Computed values

hexagonal Ir2Ba3NaO9 [#194] was studied in DFT-r2SCAN, where its maximum sphere-projected spin moment equals 0.94 μ_B.
Within DFT-r2SCAN, tetragonal Ga11ZnZrHf3 [#99] is found to have a bare conduction-electron plasma energy Ep of 4.59 eV, a smallest principal Drude plasma energy ħω_p of 3.23 eV, an energy of the lowest plasmon mode of 15.14 eV, a solar absorptance αs (opaque) of 40 %, a visible light transmission (VLT) through a 10 nm film of 12 % and a width of the hyperbolic region of 0.00 eV.
tetragonal Sn2ZrSc3 [#115] was studied in DFT-r2SCAN, where its tin 5p occupation number per atom equals 3.4 and its centre of gravity of the occupied Sn 5p states with respect to the Fermi energy equals -2.25 eV.
ZrS2Br12 [R-3m] was studied in r²SCAN+rVV10, where its energy above the ground-state hull equals 22 meV/atom, its E_coh equals 2.53 eV per atom and its ρ_calc equals 3.34 g/cc.